| compound | symmetry | theory | remark | reaction energy for loss of gallium as a solid [eV atom⁻¹] |
|---|---|---|---|---|
| GaPdRh | No. 62 | r2SCAN | the crystal is unstable | 1.39 |
| Ga<sub>2</sub>RhRu | No. 225 | r2SCAN | - | 0.78 |